DFT results

| crystal | symmetry | system | functional | remark | result |
|---|---|---|---|---|---|
| SiC | #186 | Nb_Si at the C-core 90° Shockley partial in the basal plane, 4H polytype, Burgers vector 1/3⟨1-100⟩, line along ⟨11-20⟩, glide plane (0001), core structure: glide set, with the single-period reconstruction, one defect per 12.3 Å of line | r2SCAN meta-GGA | - | nearest-neighbour distance of Nb in the bulk, charge state +1 2.02 Å; Löwdin partial charge of Nb in the bulk for the +1 charge state 1.23 e |
| NH2(ads) → NH(ads) + H(ads) on Mo(321) with a preadsorbed NH density of 14.4 nm⁻² | - | 1.11 nm² cell | r²SCAN+rVV10//rev-vdW-DF2 | not checked against measurements; the search may have missed a lower arrangement of the layer | energy change of the surface reaction, each species adsorbed on its own 0.12 eV |
| ZrN | #225 | Rh_Zr defect, rich limits set by the pure elements or spontaneous vacancies, ignoring other compounds | RPBE on r²SCAN geometries | not checked against measurements | heat of solution of bulk rhodium at the Zr-rich limit 3.67 eV; heat of solution of bulk rhodium at the N-rich limit 1.70 eV |
| amorphous In-Ga-Zn-O (In:Ga:Zn = 2:1:2) | - | hydroxyl's H at interstitial H (charge -1; with two electrons trapped on metals) | LAK on r²SCAN geometries | such values missed their lab check, which had only other elements; a learned potential made the glass; most sites may ionize in a larger cell; some sites aren't minima in HSE06; most sites include a lasting rearrangement of the glass; most sites are probably less stable than at charge +1 | unsigned quadrupolar coupling C_Q of the ²H nucleus, average of the 7 sites where its oxygen atom has bonds to 2 In and 1 Zn 0.224 MHz; unsigned quadrupolar coupling C_Q of the ²H nucleus, average of the 6 sites where its oxygen atom has bonds to 1 In and 2 Zn 0.258 MHz |
| gas–solid reaction 1 MoO2Br2(g) + 5/2 SiH4(g) → 1 MoSi2(s) + 1/2 SiBr4(g) + 3 H2(g) + 2 H2O(g) | - | - | optB88-vdW//rev-vdW-DF2 | this method missed its lab check, putting depositions too far uphill | reaction energy without zero-point or thermal corrections -1.95 eV; Gibbs free energy of reaction at 200 °C and 1 bar partial pressure of each gas -2.59 eV; Gibbs free energy of reaction at 300 °C and 1 bar partial pressure of each gas -2.77 eV; Gibbs free energy of reaction at 400 °C and 1 bar partial pressure of each gas -2.96 eV |
| the aqueous oxidation of the Ge-H bond of Ge(GeH3)(SiH3)2-H (a cluster model of SiGe) by peracetic acid | - | 3 further explicit waters, etchant at 1 mol/L, one-step oxidation | ωB97M-V/SMD//B3LYP-D4 | this method missed its lab check; B3LYP-D4 and ωB97M-V disagree, so the saddle may be misplaced; probably too high, as this functional overestimates saddles with a long O-O bond; ωB97M-V's barriers for Ge and SiGe are far above those from measured etch rates | ΔG‡ at 25 °C (maximum rise in G from the reactants or any prior minimum) 119.6 kJ/mol; log10 of the per-bond transition state theory rate in s⁻¹ at 25 °C in 1 M etchant -8.2; decimal logarithm of the second-order Eyring rate coefficient per bond in dm³ mol⁻¹ s⁻¹ at 25 °C and infinite dilution -8.2 |
| ZnTe | #216 | Ge_Te defect, charge -2 | r2SCAN meta-GGA | - | Ge self-force constant (same in all directions) 11.3 eV/Å² |
| CH3Br on the (110) surface of tungsten | - | - | optB88-vdW//rev-vdW-DF2 | the same calculation in rev-vdW-DF2 missed its lab check on binding energies | free energy of adsorption with harmonic vibrational contributions at 200 °C and 10 Pa 0.28 eV; free energy of adsorption with harmonic vibrational contributions at 300 °C and 10 Pa 0.50 eV; free energy of adsorption with harmonic vibrational contributions at 400 °C and 10 Pa 0.72 eV |